DFT results

When Y2ZnNiO6 [R-3] is calculated with r2SCAN+U, the nearest-neighbour bond length d(Ni–O) is 1.87 Å, the nearest-neighbour bond length d(Zn–O) is 2.03 Å and the nearest-neighbour bond length d(Y–O) is 2.23 Å.
Experiment gives Fe2Co (phase not stated) a saturation magnetisation of 2.43 T (298 K, saturation induction, approximate composition). When Fe2Co [C2/m] is calculated with r2SCAN + SOC, the magnetic anisotropy energy density is 0.053 MJ/m³, the anisotropy energy E_ani is 0.0038 meV per magnetic atom, the μ₀H_a is 0.054 T, the hardness parameter κ is 0.10, the theoretical maximum energy product is 103 kJ/m³ and the spin part of the magnetisation is 2.48 T.
When Li7AmO6 [R3] is calculated with r²SCAN, the modulus of the Am atomic spin moment with SO coupling is 3.75 μ_B and the total spin mag. moment incl. SO coupling is 3.88 μB per formula unit.
We ran r²SCAN on Fe7Nb2Ta4 [R-3m, rhombohedral] and found that its formation energy is -0.07 eV/atom.
When Th2SbON [I-4m2, tetragonal] is calculated with r2SCAN shifted to the HSE06 gap + SOC, the long-wavelength index of refraction is 3.55, the electronic contribution to the dielectric constant is 12.6, the refractive index at a wavelength of 589 nm is 3.34, the optical anisotropy Δn in the long-wavelength limit is 0.624, the birefringence value (Δn) at λ = 589 nm is 0.496 and the direct absorption edge (α = 1 μm⁻¹) is 0.87 eV.
We ran r2SCAN+U on CuSrTeO5 [C2/c, monoclinic] and found that its net spin moment is 0.00 μB/atom.
We ran r2SCAN+rVV10 on NpY2K2Se6 [C2/m, monoclinic] and found that its formation energy is -1.92 eV/atom.
When C20H14Cl2N2 [P-1, triclinic] is calculated with r2SCAN+rVV10, the splitting of the top two valence bands is 0.00 eV.
We ran r2SCAN+rVV10 on Mo2CrSe4S2 [Pc, monoclinic] and found that its formation energy is -0.72 eV/atom.
When Tb(OH)2Cl [P21/m] is calculated with r2SCAN shifted to the HSE06 gap, the long-wavelength index of refraction is 1.80, the electronic contribution to the dielectric constant is 3.24, the refractive index at a wavelength of 589 nm is 1.82, the optical anisotropy Δn in the long-wavelength limit is 0.055, the birefringence value (Δn) at λ = 589 nm is 0.057 and the Abbe no. is 53.
We ran r²SCAN on In2Sr3Ge [Cmcm, orthorhombic] and found that its average Bader charge of Sr is 1.33 e, its average Bader charge of In is -1.17 e and its average Bader charge of Ge is -1.65 e.
We ran r²SCAN on ZnScLa4 [P4/mmm, tetragonal] and found that its plasma energy ħω_p is 3.38 eV, its Fermi velocity v_F (rms) is 3.71 ×10⁵ m/s, its bulk resistivity × electron mean free path is 17.0 ×10⁻¹⁶ Ω m², its minimum plasma frequency is 2.15 eV, its maximum plasma frequency is 3.85 eV and its ρλ along the most favorable axis is 13.2 ×10⁻¹⁶ Ω m².
When HfLaB4 [P6/mmm, hexagonal] is calculated with r²SCAN, the mean interband ε″ (800–2500 nm) is 16.
We ran r²SCAN on CuPd4Sb [Cmmm, orthorhombic] and found that its real permittivity ε′ at 633 nm is -8.0 and its imaginary part of the dielectric function at 633 nm is 15.
When the Mössbauer signal from 119Sn nuclei in Sn7CuTi10 [P-31m, trigonal] is calculated with r²SCAN, the ⟨δ⟩ relative to CaSnO3 or SnO2 is 1.73 mm/s.
We ran r2SCAN+U on V3FeZn2O11 [P-1, triclinic] and found that its nearest-neighbour bond length d(V–O) is 1.63 Å, its nearest-neighbour bond length d(Fe–O) is 1.90 Å and its nearest-neighbour bond length d(Zn–O) is 1.96 Å.
We ran r²SCAN on Al3Ni2Ba [Cmcm, orthorhombic] and found that its single-crystal elastic constant C44 is 76.2 GPa, its single-crystal elastic constant C55 is 57.8 GPa and its single-crystal elastic constant C66 is 42.2 GPa.
We ran r²SCAN on Al2Ag3Ca [Cmmm, orthorhombic] and found that its abs. cross section per particle volume (small sphere in water, 400–700 nm) is 23 μm²/μm³ and its abs. cross section per particle volume (small sphere in water, 700–1350 nm) is 4.9 μm²/μm³.
When IrMnYSi2 [I-4m2, tetragonal] is calculated with r²SCAN, the largest local spin moment inside an integration sphere is 3.23 μ_B.
When NpY2Cs2S6 [C2/m, monoclinic] is calculated with r2SCAN+rVV10, the average Bader charge of Cs is 0.82 e, the average Bader charge of Y is 2.03 e, the average Bader charge of Np is 2.05 e and the average Bader charge of S is -1.29 e.
We ran r2SCAN+rVV10 on orthorhombic NaOH and found that its magnitude of e²qQ/h at the O site is 8.99 MHz, its maximum oxygen nuclear quadrupole resonance (NQR) frequency is 2.70 MHz, its electric field gradient V_zz at H is 4.63 ×10²¹ V/m², its η of the EFG at H is 0.01, its magnitude of e²qQ/h at the H site is 0.320 MHz and its maximum hydrogen nuclear quadrupole resonance (NQR) frequency is 0.241 MHz.
When MgNaSbCl6 [P-31c, trigonal] is calculated with r2SCAN+rVV10, the n(Sb 5s) per atom summed over filled states is 2.0, the centroid of the occupied Sb 5s PDOS (E_VBM = 0) is -6.88 eV, the n(Sb 5p) per atom summed over filled states is 1.9, the n(Cl 3p) per atom summed over filled states is 5.6 and the centroid of the occupied Cl 3p PDOS (E_VBM = 0) is -2.34 eV.
When AuPd2Ti [Pmmn, orthorhombic] is calculated with r²SCAN, the real permittivity ε′ at 633 nm is 2.3 and the imaginary part of the dielectric function at 633 nm is 30.
When CrHBr4 [C2/c, monoclinic] is calculated with r2SCAN+U+rVV10, the average Bader charge of Cr is 1.49 e, the average Bader charge of H is 0.29 e and the average Bader charge of Br is -0.44 e.
When InBi2Tl3S6 [C2/m, monoclinic] is calculated with r2SCAN+rVV10, the magnitude of e²qQ/h at the In site is 45.8 MHz and the maximum indium nuclear quadrupole resonance (NQR) frequency is 7.50 MHz.
We ran r²SCAN on Ni12TiGe3 [P4/mmm, tetragonal] (remark: metallic, and in good metals electrons carry most of the heat) and found that its bulk-to-shear modulus ratio is 2.26, its longitudinal speed of sound is 6.14 km/s, its speed of sound (transverse waves) is 3.24 km/s, its mean sound speed is 3.62 km/s, its Θ_D is 483 K and its minimum phonon thermal conductivity is 1.4 W/(m·K).
When Rh2AuGe4 [R-3m] is calculated with r²SCAN, the ε″ (interband, 3 eV) is 14 and the ε″ (interband, 5 eV) is 8.3.
When V3RbCs2F12 [P-1, triclinic] is calculated with r2SCAN+U, the formation energy is -3.23 eV/atom.
When Mn2Pd3Zn [P2/m] is calculated with r²SCAN, the ⟨V_Bader⟩(Mn) is 11.3 Å³, the ⟨V_Bader⟩(Pd) is 17.5 Å³ and the ⟨V_Bader⟩(Zn) is 11.6 Å³.
We ran r²SCAN on Pd3MnSb [P4/mmm, tetragonal] and found that its magnetization is 0.59 T and its spin polarization at E_F is -21 %.
We ran r²SCAN on Be2Ti [Fd-3m, cubic] and found that its ⟨V_Bader⟩(Ti) is 11.6 Å³ and its ⟨V_Bader⟩(Be) is 10.8 Å³.
We ran r²SCAN on FeMn3Y2Ge4 [P-4m2, tetragonal] and found that its local magnetic moment on Y is -0.04 μ_B and its local magnetic moment on Fe is 2.68 μ_B.